Calculated properties

PBEsol run on Rb2SeBr4 (I4/mmm, tetragonal), under biaxial strain of -1% in the (110) plane finished: lowest q = 0 optical phonon frequency ν_opt (minus sign if imaginary) = 24.95 1/cm, relative permittivity ε_r (electronic contribution, averaged over directions) = 3.493, directionally averaged long-wavelength refractive index = 1.869
rVV10 run on SnSi2Ge3 (Cm, monoclinic), under biaxial strain of -1% in the (001) plane finished: average volume per atom = 24.8 Å^3/atom
PET-MAD-S 1.6 (machine-learned potential) run on Ca4Ag3AuP4 (Imm2) finished: transverse sound velocity v_t of the polycrystalline aggregate = 2.623 km s⁻¹, Debye characteristic temperature from elastic data = 315.6 K
PBEsol run on AgTaSe3 (Cmcm, orthorhombic) finished: bulk modulus B = 83 GPa
optB88-vdW run on RuW2N3 (R32, rhombohedral) (remark: doubtful: it includes the strain energy of another functional's geometry) finished: ΔE_f = -0.06 eV atom⁻¹
HSE06 run on In3GaAs3Sb (Pm, monoclinic), +0.75% axial strain in the [001] direction finished: total energy per atom referenced to zero strain = 0.409 meV/atom, uniaxial tensile stress (negative in compression) = 0.611 GPa
r2SCAN run on Cs2SnTeO6 (R3, rhombohedral) (remark: doubtful) finished: hole conductivity effective mass (directional harmonic mean) = 6.863 m_e
PBEsol run on TlCu2InCl6 (R-3, rhombohedral) finished: average volume per atom = 27.0 Å^3/atom
r2SCAN run on C15 ZrCo2 (Fd-3m, cubic), uniaxial ε_[001] = +1.6%, ε_⊥ = 0 finished: DOS within ~0.2 eV of E_F = 1.241 states/eV per atom, orientationally averaged unscreened plasma frequency = 3.822 eV, basal-plane Drude plasma energy ħω_p = 3.807 eV, unscreened plasma frequency along c = 3.853 eV, mean ρ_0 × λ over crystal directions = 8.473 10⁻¹⁶ Ω m², basal-plane ρλ = 8.600 10⁻¹⁶ Ω m²
MS1 run on TiTaNbIr (F-43m, cubic), under biaxial strain of -1% in the (001) plane finished: DOS within ~0.2 eV of E_F = 0.730 states/eV per atom, average v_F = 3.714 10⁵ m/s, total energy per atom referenced to zero strain = 4.024 meV/atom, avg. in-plane stress (+ = tension) = -3.845 GPa
r²SCAN+D3(BJ) run on ZrS3 (P21/m), -1.2% biaxial strain in the (001) plane finished: longest center-to-vertex distance in the Zr coordination polyhedron = 2.696 Å, ε_zz (z normal to the (001) plane) = 0.681 %
r2SCAN run on Ti2Mo2Ru (I4/mmm, tetragonal) finished: electron-phonon resistivity at 300 K = 7.0 μΩ cm
PET-OMAD-S (machine-learned potential) run on CaHg2ZnS4 (P3m1, trigonal) (remark: without LO-TO splitting) finished: ω_max(Γ) = 328 1/cm
SevenNet-0+D3(BJ) (machine-learned potential) run on MgCdZn2TeS3 (Cm, monoclinic) finished: bulk modulus B = 58 GPa
HSE12 run on MgMnPt2 (Pmmm), at 3 GPa finished: DOS within ~0.4 eV of E_F = 0.190 states/eV per atom, maximum spin magnetic moment on a single atom = 4.467 Bohr magnetons
LDA run on YNiCuZn (R3m, rhombohedral) finished: average volume per atom = 15.9 Å^3/atom
r2SCAN run on ZrAgAl (P-6m2, hexagonal) finished: basal-plane ρλ = 19.32 10⁻¹⁶ Ω m², ρλ along the c-axis = 10.73 10⁻¹⁶ Ω m²
r2SCAN run on MgHg7SSe7 (P3m1, trigonal) finished: density = 7.275 g/cm3, mean nearest-neighbour distance = 2.638 Å, a = 4.331 Å, Hg-site bond length averaged over the 4 nearest neighbours = 2.661 Å
HSE06 run on In5GaAlAsSb6 (Cm) (remark: doubtful: it includes the strain energy of another functional's geometry) finished: excess enthalpy over a mechanical mixture of Imm2 Ga6AlAsSb6 and Imm2 In6AlAsSb6 = 2.668 meV/atom
r2SCAN run on ordered Sn0.5Ge2.5N4 (F-43m, cubic), under biaxial strain of -1.6% in the (001) plane (remark: without LO-TO splitting) finished: ω_max(Γ) = 932 1/cm
r2SCAN run on CdHgBe4S6 (P3m1, trigonal) finished: average electron effective mass = 0.44 m_e
PBEsol run on MoCo2 (Cmcm, orthorhombic), under 10 GPa finished: lowest q = 0 optical phonon frequency ν_opt (minus sign if imaginary) = 134.6 1/cm
PET-OMat-S (machine-learned potential) run on ScPt6Zn (P4/mmm, tetragonal) finished: G_VRH = 69.85 GPa, polycrystalline Young's modulus (Hill) = 187.6 GPa, elastic stiffness constant C11 = 257.9 GPa, elastic stiffness constant C12 = 165.2 GPa, elastic stiffness constant C13 = 172.0 GPa, elastic stiffness constant C33 = 260.0 GPa
CHGNet 0.3.0+D3(BJ) (machine-learned potential) run on Cd2Zn3S2Se3 (Imm2, orthorhombic), under biaxial strain of +1.5% in the (001) plane finished: total energy per atom referenced to zero strain = 1.311 meV/atom, avg. in-plane stress (+ = tension) = 0.568 GPa